* AuRhS2 (R-3m): r2SCAN meta-GGA upper limit of the phonon spectrum 440 1/cm, phonon band centre 239 1/cm, Debye characteristic temperature from the first moment of the phonon spectrum 458 K, maximum phonon gap 42 1/cm, E_ZPE 44.4 meV atom⁻¹, specific isochoric heat capacity cv at T = 298 K 0.239 J g⁻¹ K⁻¹
* SrHfO3 (R-3): r2SCAN meta-GGA upper limit of the phonon spectrum 679 1/cm, highest LO phonon frequency at Γ 679 1/cm, phonon band centre 313 1/cm, Debye characteristic temperature from the first moment of the phonon spectrum 600 K, maximum phonon gap 28 1/cm, E_ZPE 58.2 meV atom⁻¹; vs experiment: SrHfO3 (orthorhombic perovskite, Pnma): Debye temperature = 490 K (ceramic, from elastic constants, 91% dense, ultrasonic pulse-echo)
* K2Pu2O7 (C2/c): r2SCAN meta-GGA upper limit of the phonon spectrum 818 1/cm, highest LO phonon frequency at Γ 817 1/cm, phonon band centre 278 1/cm, Debye characteristic temperature from the first moment of the phonon spectrum 533 K, maximum phonon gap 39 1/cm, E_ZPE 51.7 meV atom⁻¹
* Co2PtS4 (Fd-3m): r2SCAN meta-GGA upper limit of the phonon spectrum 439 1/cm, phonon band centre 252 1/cm, Debye characteristic temperature from the first moment of the phonon spectrum 484 K, maximum phonon gap 10 1/cm, E_ZPE 46.9 meV atom⁻¹, specific isochoric heat capacity cv at T = 298 K 0.345 J g⁻¹ K⁻¹
* GeSbS (Pnna): r2SCAN+rVV10 upper limit of the phonon spectrum 399 1/cm, phonon band centre 180 1/cm, Debye characteristic temperature from the first moment of the phonon spectrum 345 K, maximum phonon gap 95 1/cm, E_ZPE 33.5 meV atom⁻¹, specific isochoric heat capacity cv at T = 298 K 0.304 J g⁻¹ K⁻¹
* LiNi(SO4)F (P-1): r2SCAN+U upper limit of the phonon spectrum 1240 1/cm, highest LO phonon frequency at Γ 1238 1/cm, phonon band centre 459 1/cm, Debye characteristic temperature from the first moment of the phonon spectrum 881 K, maximum phonon gap 335 1/cm, E_ZPE 85.4 meV atom⁻¹
* Bi3FeO7 (P21): r2SCAN+U (remark: may be too low, without LO-TO splitting) upper limit of the phonon spectrum 639 1/cm
* BaO2 (C2/c): r2SCAN meta-GGA upper limit of the phonon spectrum 942 1/cm, phonon band centre 253 1/cm, Debye characteristic temperature from the first moment of the phonon spectrum 486 K, maximum phonon gap 566 1/cm, E_ZPE 47.1 meV atom⁻¹, specific isochoric heat capacity cv at T = 298 K 0.380 J g⁻¹ K⁻¹
* CuWO3F2 (P21/m): r2SCAN meta-GGA upper limit of the phonon spectrum 1054 1/cm, highest LO phonon frequency at Γ 1054 1/cm, phonon band centre 354 1/cm, Debye characteristic temperature from the first moment of the phonon spectrum 679 K, maximum phonon gap 101 1/cm, E_ZPE 65.8 meV atom⁻¹
* CuPdF4 (P21/c): r2SCAN+rVV10 upper limit of the phonon spectrum 592 1/cm, highest LO phonon frequency at Γ 592 1/cm, phonon band centre 274 1/cm, Debye characteristic temperature from the first moment of the phonon spectrum 526 K, maximum phonon gap 24 1/cm, E_ZPE 51.0 meV atom⁻¹
* monoclinic AlNbO4: r2SCAN meta-GGA upper limit of the phonon spectrum 1041 1/cm, highest LO phonon frequency at Γ 1041 1/cm, phonon band centre 435 1/cm, Debye characteristic temperature from the first moment of the phonon spectrum 834 K, maximum phonon gap 0 1/cm, E_ZPE 80.9 meV atom⁻¹
* Sn3O4 (P21/c): r2SCAN+rVV10 upper limit of the phonon spectrum 723 1/cm, phonon band centre 318 1/cm, Debye characteristic temperature from the first moment of the phonon spectrum 610 K, maximum phonon gap 92 1/cm, E_ZPE 59.2 meV atom⁻¹, specific isochoric heat capacity cv at T = 298 K 0.331 J g⁻¹ K⁻¹
* Ba2GeN2 (Cmce): r2SCAN meta-GGA (remark: may be too low, without LO-TO splitting) upper limit of the phonon spectrum 640 1/cm
* Ba2NBr (R-3m): r2SCAN+rVV10 upper limit of the phonon spectrum 411 1/cm, highest LO phonon frequency at Γ 411 1/cm, phonon band centre 125 1/cm, Debye characteristic temperature from the first moment of the phonon spectrum 239 K, maximum phonon gap 0 1/cm, E_ZPE 23.2 meV atom⁻¹
* Ba3CuPtO6 (C2/c): r2SCAN meta-GGA upper limit of the phonon spectrum 596 1/cm, phonon band centre 276 1/cm, Debye characteristic temperature from the first moment of the phonon spectrum 529 K, maximum phonon gap 0 1/cm, E_ZPE 51.3 meV atom⁻¹, specific isochoric heat capacity cv at T = 298 K 0.300 J g⁻¹ K⁻¹
* Tl2Mn3Cl8 (C2/m): r2SCAN+U+rVV10 upper limit of the phonon spectrum 285 1/cm, highest LO phonon frequency at Γ 283 1/cm, phonon band centre 136 1/cm, Debye characteristic temperature from the first moment of the phonon spectrum 262 K, maximum phonon gap 0 1/cm, E_ZPE 25.4 meV atom⁻¹